Calculated properties

Within r2SCAN+rVV10, AgYBaS3 [C2/m] is found to have an elastic modulus c46 of -2.7 GPa.
Within r2SCAN+U, Co2Cu4YCaSr4O14 [C2/m] is found to have an elastic modulus c11 of 212 GPa, an elastic modulus c12 of 90.2 GPa, an elastic modulus c13 of 76.1 GPa, an elastic modulus c22 of 228 GPa, an elastic modulus c23 of 72.8 GPa and an elastic modulus c33 of 196 GPa.
Within DFT (r2SCAN), TiSn4O10 [P-1] is found to have an elastic modulus c24 of -44.1 GPa, an elastic modulus c25 of 3.2 GPa, an elastic modulus c26 of -4.0 GPa, an elastic modulus c34 of -40.7 GPa, an elastic modulus c35 of -4.7 GPa and an elastic modulus c36 of 1.5 GPa.
Within DFT (r2SCAN), Sc6SiP2Se3 [C2/m] is found to have an elastic modulus c11 of 193 GPa, an elastic modulus c12 of 35.7 GPa, an elastic modulus c13 of 39.5 GPa, an elastic modulus c22 of 168 GPa, an elastic modulus c23 of 67.6 GPa and an elastic modulus c33 of 162 GPa.
Cu5Lu [F-43m] was studied in DFT (r2SCAN), where its elastic modulus c11 equals 184 GPa, its elastic modulus c12 equals 102 GPa and its elastic modulus c44 equals 44.1 GPa.
Within r2SCAN+rVV10, BiYSe3 [P21/m] is found to have an elastic modulus c44 of 17.0 GPa, an elastic modulus c55 of 16.7 GPa, an elastic modulus c66 of 17.8 GPa, an elastic modulus c15 of 3.7 GPa, an elastic modulus c25 of 3.3 GPa and an elastic modulus c35 of 12.7 GPa.
Within DFT (r2SCAN), GaGd [Cmcm] is found to have an elastic modulus c11 of 83.1 GPa, an elastic modulus c12 of 49.3 GPa, an elastic modulus c13 of 52.1 GPa, an elastic modulus c22 of 131 GPa, an elastic modulus c23 of 30.8 GPa and an elastic modulus c33 of 131 GPa.
Within DFT (r2SCAN), PdRhMn2 [Cmmm] is found to have an elastic modulus c11 of 243 GPa, an elastic modulus c12 of 145 GPa, an elastic modulus c13 of 62.7 GPa, an elastic modulus c22 of 216 GPa, an elastic modulus c23 of 144 GPa and an elastic modulus c33 of 247 GPa.